WC predicts that Li$_2$CdZnSb$_2$ (R3m) (remark: doubtful: the gap is so narrow that the bands may be inverted) has a hole effective mass (harmonic mean over directions) of 0.074 m₀.